First-principles data

With r²SCAN+rVV10, we obtain for tetragonal Ca2 S1 Te1 [No. 123] a mean atomic volume of 27.8 A^3/atom.
Calculations on V2Au [P-1] with SevenNet-l3i5 (machine-learned potential) yield a mean atomic volume of 14.9 A^3/atom.
Calculations on HgBe5S3Se3 [P3m1] with HSE06 yield a mean atomic volume of 17.4 A^3/atom.
Calculations on trigonal Ge1 Mo1 Si1 [No. 153] with r²SCAN+D3(BJ)-ATM yield a mean atomic volume of 14.0 A^3/atom.